Computed values

crystal; symmetry; functional; remark; result
ZnPtCrO₃; Cm; r2SCAN+U; the magnetic order is undecided; "largest atom-resolved magnetic moment 2.40 μB; magnetization 0.49 T; spin polarization ratio at the Fermi energy (absolute value) 53 %; energy gain of the FM state over the most stable alternative spin configuration 0.0 meV per magnetic atom"
MnTiTe₂; R-3m; r2SCAN meta-GGA; -; "largest atom-resolved magnetic moment 4.42 μB; magnetization 0.00 T"
ScMn₂Ga₂; I4/mmm; r2SCAN meta-GGA; -; "largest atom-resolved magnetic moment 3.60 μB; magnetization 0.00 T; spin polarization ratio at the Fermi energy (absolute value) 0.00 %; energy gain of the FM state over the most stable alternative spin configuration -124 meV per magnetic atom"
BiNbReO₆; P2₁/c; HSE06 hybrid DFT; -; "largest atom-resolved magnetic moment 0.97 μB; magnetization 0.00 T"
Ti6Fe7Zn5; P-3m1; r2SCAN meta-GGA; -; "largest atom-resolved magnetic moment 2.51 μB; magnetization 0.40 T; spin polarization ratio at the Fermi energy (absolute value) 17 %"
palladium monocarbide (PdC); P2₁/m; r2SCAN+rVV10; the magnetic order is undecided; "largest atom-resolved magnetic moment 0.30 μB; magnetization 0.10 T; spin polarization ratio at the Fermi energy (absolute value) 34 %; energy gain of the FM state over the most stable alternative spin configuration 0.0 meV per magnetic atom"
GeV₂O₅; Fddd; r2SCAN+U; -; "largest atom-resolved magnetic moment 1.49 μB; magnetization 0.00 T; energy gain of the FM state over the most stable alternative spin configuration -73 meV per magnetic atom"
BaBiMnFeO₅; P4/nmm; r2SCAN meta-GGA; -; "largest atom-resolved magnetic moment 3.72 μB; magnetization 0.00 T; energy gain of the FM state over the most stable alternative spin configuration -306.8 meV per magnetic atom"
ScTi₄CoPd₁₄; P4/mmm; DFT (PBEsol); the magnetic order is undecided; "largest atom-resolved magnetic moment 1.26 μB; magnetization 0.04 T; spin polarization ratio at the Fermi energy (absolute value) 70 %; energy gain of the FM state over the most stable alternative spin configuration 0.0 meV per magnetic atom"
MnTiN; P4/nmm; r2SCAN meta-GGA; -; "largest atom-resolved magnetic moment 2.98 μB; magnetization 0.00 T; spin polarization ratio at the Fermi energy (absolute value) 0.00 %; energy gain of the FM state over the most stable alternative spin configuration -81 meV per magnetic atom"
LuIrO₄; C2/m; r2SCAN meta-GGA; -; "largest atom-resolved magnetic moment 0.74 μB; magnetization 0.00 T; energy gain of the FM state over the most stable alternative spin configuration -78 meV per magnetic atom"
Ba₂NiAlN₃; P2₁/c; r2SCAN meta-GGA; -; "largest atom-resolved magnetic moment 1.06 μB; magnetization 0.00 T; energy gain of the FM state over the most stable alternative spin configuration -31 meV per magnetic atom"
Ni₅Pt₆; P1; r2SCAN meta-GGA; -; "largest atom-resolved magnetic moment 1.05 μB; magnetization 0.52 T; spin polarization ratio at the Fermi energy (absolute value) 57 %; energy gain of the FM state over the most stable alternative spin configuration 50 meV per magnetic atom"
KCo₃Os₄O₁₂; Im-3; r2SCAN meta-GGA; -; "largest atom-resolved magnetic moment 2.05 μB; magnetization 0.00 T; spin polarization ratio at the Fermi energy (absolute value) 99 %"
Co₇H; R-3m; DFT (PBEsol); -; "largest atom-resolved magnetic moment 1.68 μB; magnetization 1.67 T; spin polarization ratio at the Fermi energy (absolute value) 70 %; energy gain of the FM state over the most stable alternative spin configuration 13 meV per magnetic atom"
MnFe₂IrB₂; I4₁md; r2SCAN meta-GGA; -; "largest atom-resolved magnetic moment 2.99 μB; magnetization 0.00 T; spin polarization ratio at the Fermi energy (absolute value) 0.00 %; energy gain of the FM state over the most stable alternative spin configuration -11 meV per magnetic atom"
Cu₂NiO₃; P-1; r2SCAN+U; -; "largest atom-resolved magnetic moment 1.65 μB; magnetization 0.00 T; energy gain of the FM state over the most stable alternative spin configuration -46 meV per magnetic atom"
Gd₂PdAuSe₅; C2/m; r2SCAN+rVV10; the magnetic order is undecided; "largest atom-resolved magnetic moment 6.99 μB; magnetization 0.00 T; spin polarization ratio at the Fermi energy (absolute value) 3 %; energy gain of the FM state over the most stable alternative spin configuration -2 meV per magnetic atom"
Fe₆CoPt; Pm-3; r2SCAN meta-GGA; -; "largest atom-resolved magnetic moment 2.91 μB; magnetization 2.22 T; spin polarization ratio at the Fermi energy (absolute value) 23 %; energy gain of the FM state over the most stable alternative spin configuration 176 meV per magnetic atom"
LiMn3; Fm-3m; r2SCAN meta-GGA; -; "largest atom-resolved magnetic moment 3.90 μB; magnetization 0.80 T; spin polarization ratio at the Fermi energy (absolute value) 91 %; energy gain of the FM state over the most stable alternative spin configuration -307 meV per magnetic atom"
Rb₈Cu₃Pd₉S₁₆; P2/m; r2SCAN+rVV10; the magnetic order is undecided; "largest atom-resolved magnetic moment 0.38 μB; magnetization 0.01 T; energy gain of the FM state over the most stable alternative spin configuration -9 meV per magnetic atom"
SrMnO₂; Cmc2₁; r2SCAN meta-GGA; -; "largest atom-resolved magnetic moment 3.74 μB; magnetization 0.00 T; energy gain of the FM state over the most stable alternative spin configuration -122 meV per magnetic atom"
TiVMn₂; Fm-3m; r2SCAN meta-GGA; -; "largest atom-resolved magnetic moment 1.95 μB; magnetization 0.19 T; spin polarization ratio at the Fermi energy (absolute value) 67 %"
PtHfIrO₆; Pmn2₁; r2SCAN meta-GGA; the magnetic order is undecided; "largest atom-resolved magnetic moment 0.26 μB; magnetization 0.03 T; spin polarization ratio at the Fermi energy (absolute value) 1 %; energy gain of the FM state over the most stable alternative spin configuration 1 meV per magnetic atom"